DFT results

(2 1 1) Cu8Mn surface in I4/mmm by DFT-r2SCAN => vacuum work function 4.5 eV